DFT (r2SCAN) run on ZrNi3Zn9(021) surface (C2/m), spin-restricted finished: surface energy = 1.47 J/m²
DFT (r2SCAN) run on Sr3AlN3 (P63/m) finished: density = 4.10 g/cm³, energy above competing phases = 49 meV/atom, cohesive energy = 4.31 eV/atom
r2SCAN+rVV10 run on Cu2GeSe4 (I-42m) finished: density = 5.57 g/cm³, energy above competing phases = 63 meV/atom, cohesive energy = 3.51 eV/atom, states at Fermi level = 0.81 per eV per atom
r2SCAN+U run on CsCrV2O7 (P2/c) finished: shear modulus = 42 GPa, Young's modulus = 104 GPa
r2SCAN+rVV10 run on Pt2SnBi3 (P21) finished: energy of formation = -0.28 eV per atom
r2SCAN+rVV10, without spin-orbit coupling, over all directions run on cadmium metagermanate (C2/c) finished: mean electron mass = 0.29 electron masses
r2SCAN+rVV10 run on chalcopyrite lithium indium selenide(110) surface finished: surface energy = 0.56 J/m²
r2SCAN, with independent particles run on TiWZn (P4/nmm) finished: film's extinction coefficient k at 248 nm = 3.03, film's refractive index n at 248 nm = 2.18
hybrid DFT (HSE06) run on Cs2NaCrCl6 (Fm-3m), anion: Cl finished: energy of hydrolysis to HCl = 0.19 eV per H₂O
r2SCAN+rVV10 run on Pb2Sb2Te4S (P-3m1) finished: net moment = 0.00 μB per atom
r2SCAN+U run on Ca3LaCr2Ti2O12 (P1) finished: theoretical band gap with spin-orbit coupling = 0.23 eV
AMSET (on r2SCAN's bands) run on ZnAlSbTe (R3m) finished: mobility of electrons in the photodiode = 873.2 cm²/(V s), mobility of holes in the photodiode = 196.0 cm²/(V s)
DFT (r2SCAN) run on ScTaGe(001) surface (P4/nmm) finished: work function = 2.60 eV
DFT (r2SCAN) run on Sc2Au3Ga5 (Ibam) finished: shear modulus = 22 GPa, Young's modulus = 62 GPa
r2SCAN+U run on K2ZrV2O8 (P-3m1), spin-restricted finished: volume = 18.8 Å³ per atom
DFT (r2SCAN) run on Gd2GaSbO7 (Imma) (remark: without LO-TO splitting) finished: top optical phonon = 767 cm⁻¹